Formula; System; Functional; Remark; Binding energy (positive if bound) relative to 2 separate atoms of interstitial F 4.7 Å into the amorphous Si3N4 (Fermi level at the VBM of Al0.25Ga0.75N) [eV]; Binding energy (positive if bound) relative to 2 separate atoms of interstitial F 4.7 Å into the amorphous Si3N4 (Fermi level at mid-gap of Al0.25Ga0.75N) [eV]; Binding energy (positive if bound) relative to 2 separate atoms of interstitial F 4.7 Å into the amorphous Si3N4 (Fermi level at the CBM of Al0.25Ga0.75N) [eV]
an N vacancy with added 2 F near the interface of Si3N4 on the polar faces of Al0.25Ga0.75N; 1.2 Å into the amorphous Si3N4 from interface 1, the metal face, (0001), of Al0.25Ga0.75N against Si3N4; HSE; "one site in one model; not checked against measurements"; 5.85; 4.20; -0.88